Computed values

Task: estimate the DFT (PBE) result for BiSbSe$_{3}$ (Pnma).
Answer: atomic volume 30.0 Å^3/atom

Q: What does rev-vdW-DF2 give for InMnPCl (R3m)?
A: The magnetization M is 0.68 μ_B/atom.

Q: What does DFT (LDA) give for alpha-molybdenum(III) chloride?
A: The largest on-site spin moment is 0.283 μB.

Q: What does MACE-MPA-0 (machine-learned potential) give for a 2D sheet of HfSnSe$_{4}$ (P2/m) (1 layer) (remark: doubtful: it includes the strain energy of another functional's geometry)?
A: The heat of formation is -0.81 eV/atom.

Q: What does r2SCAN+D3(BJ) give for a 2D sheet of Sn$_{2}$SSe$_{3}$ (Pc) (1 layer) (remark: doubtful)?
A: The electron affinity χ is 5.14 eV.

Task: estimate the DFT (PBEsol) result for the (010) surface of ZrTaN$_{2}$ (C2/m) (4.6 Å film).
Answer: mean NN distance 2.064 Å, slab thickness between the outermost nuclei 3.007 Å and min. internuclear distance 1.985 Å

Task: estimate the LAK result for SrHfZn$_{3}$CdSb$_{4}$ (Pm) (remark: doubtful: it includes the strain energy of another functional's geometry).
Answer: heat of formation -0.17 eV/atom

Task: estimate the PBE0@PBE result for the (110) surface of beta-cristobalite SiO2 (I-42d) (8.8 Å film).
Answer: calculated VBM–CBM gap 6.41 eV
When bulk SiO2 (amorphous) is measured, the band gap is 8.9 eV (approximate).

Q: What does DFT (PBEsol) give for the (001) surface of TaMo$_{2}$ (Cmcm) (9.0 Å film)?
A: The work function is 4.60 eV.

Task: estimate the DFT (PBEsol) result for a (001)-oriented slab of AuGa (about 9 Å thick).
Answer: calculated VBM–CBM gap 0.00 eV

Q: What does DFT (PBE) give for a neutral missing C atom (VC) (next to 6 Zr) in Zr$_{3}$NbC$_{4}$ (R$\bar{3}$m) (32-atom cell)?
A: The average nearest-neighbor outward relaxation at the defect site is 0.076 Å and the largest atomic shift in the host crystal is 0.084 Å.

Q: What does PBE+D3(BJ) give for Bi$_{4}$Se$_{3}$SCl$_{4}$ (Pm)?
A: The theoretical density is 6.367 g/cc, the mean NN distance is 2.806 Å, the length of lattice vector a is 7.223 Å, the unit-cell edge length b is 3.999 Å, the cell length c is 11.26 Å and the β (conventional cell) is 90.31 degrees.

Q: What does DFT (LDA) give for the (001) surface of B27 iron monoboride (8.0 Å film)?
A: The magnetization M is 0.79 μ_B/atom.

Q: What does DFT (PBEsol) give for substitutional Pb on the Ga site (PbGa) in In$_{2}$GaAlAs$_{4}$ (R3m) (1 in 4)?
A: The length of lattice vector a is 4.203 Å, the cell length c is 41.02 Å, the mean dopant-site bond length (CN = 4) is 2.748 Å and the change in cell volume per atom is 2.664 %.

Task: estimate the PET-OMat-S (machine-learned potential) result for MoIrO4 (P21/c).
Answer: Hill-averaged shear modulus G$_{H}$ 85.42 GPa, polycrystalline Young's modulus (Hill) 227.1 GPa, maximum zone-centre vibrational frequency of the computational cell 659.7 cm-1, Poisson's ratio (Voigt–Reuss–Hill average) 0.329, longitudinal acoustic velocity (polycrystalline average) 6.271 km/s and v$_{t}$ (polycrystal) 3.165 km/s

Task: estimate the r2SCAN+D3(BJ) result for Ga$_{2}$SeS (P6$_{3}$mc).
Answer: atomic volume 23.0 Å^3/atom

Q: What does HSE06@PBE give for the (100) surface of Ga$_{2}$AlAs$_{3}$ (Imm2) (4.0 Å film)?
A: The electron affinity χ is 3.37 eV.

Q: What does DFT (r2SCAN) give for the (111) surface of L12 LaPd$_{3}$ (Pm$\bar{3}$m) (9.8 Å film)?
A: The work function is 3.46 eV.

Q: What does PBE+D3(BJ) give for a neutral missing Se atom (VSe) (site 5 of 6) in HfTaSe$_{3}$Te (Pm) (24-atom cell, from the pure elements)?
A: The E$_{f}$ is 3.34 eV.

Task: estimate the DFT (r2SCAN) result for a 2D sheet of GeBi$_{2}$Se$_{4}$ (R3m) (1 layer).
Answer: calculated direct band gap 0.632 eV

Q: What does HSE03 give for the (11-20) surface of ScGaN2 (P3m1) (8.4 Å film)?
A: The electron affinity χ is 2.21 eV.

Task: estimate the rVV10 result for Sc$_{2}$InN$_{3}$ (P$\bar{3}$m1).
Answer: calculated VBM–CBM gap 1.04 eV

Task: estimate the DFT (r2SCAN) result for a neutral missing Ga atom (VGa) in a sheet of gallium monoselenide (36-atom cell).
Answer: vertical height h between the lowest and highest atoms 4.777 Å, average nearest-neighbor outward relaxation at the defect site -0.603 Å and largest atomic shift in the host crystal 1.180 Å

Task: estimate the DFT (r2SCAN) result for Ba$_{2}$S$_{3}$ (I4$_{1}$md).
Answer: length of lattice vector a 6.012 Å, cell length c 16.11 Å, theoretical density 4.231 g/cc, mean NN distance 2.702 Å and mean bond length at the Ba site for 5-fold coordination 3.178 Å
In the lab, it shows a = 6.112, c = 15.95 Å (single crystal, X-ray diffraction) and a density of 4.13 g/cm³ (single crystal, X-ray density, X-ray diffraction).

Q: What does DFT (LDA) give for BiSbSeTe$_{2}$ (Pm)?
A: The Hill-averaged shear modulus G$_{H}$ is 23.97 GPa, the polycrystalline Young's modulus (Hill) is 59.60 GPa and the Poisson's ratio (Voigt–Reuss–Hill average) is 0.243.

Task: estimate the DFT (LDA) result for MnZnS$_{2}$ (P3m1) (remark: not the ground state).
Answer: magnetization M 1.25 μ_B/atom

Task: estimate the DFT (PBE) result for the (11$\bar{2}$0) surface of CoCuGa$_{3}$ (P3m1) (4.1 Å film).
Answer: work function 4.44 eV

Task: estimate the DFT (r2SCAN) result for the (100) surface of Pt$_{3}$Ni$_{4}$ (C2/m) (16.0 Å film).
Answer: magnetization M 0.63 μ_B/atom

Task: estimate the hybrid DFT (HSE06) result for a 2D sheet of InGaS$_{2}$ (P3m1) (4 layers) (remark: doubtful).
Answer: VBM depth below vacuum 6.61 eV

Q: What does HSEsol give for GeSi$_{2}$ (P3m1)?
A: The calculated direct band gap is 1.779 eV.

Task: estimate the DFT (PBE) result for a neutral missing In atom (VIn) in InAl$_{3}$N$_{4}$ (P3m1) (32-atom cell) (remark: doubtful: the moment doesn't fit the electron count, so bands are partly filled on this k-mesh).
Answer: total spin magnetic moment of the cell 2.064 μB and largest on-site spin moment 0.195 μB

Task: estimate the DFT (PBEsol) result for α-diplatinum silicide.
Answer: density of states N(E) averaged over approximately E$_{F}$ ± 0.2 eV 0.249 states/eV per atom and average band velocity magnitude at E$_{F}$ 10.50 10⁵ m/s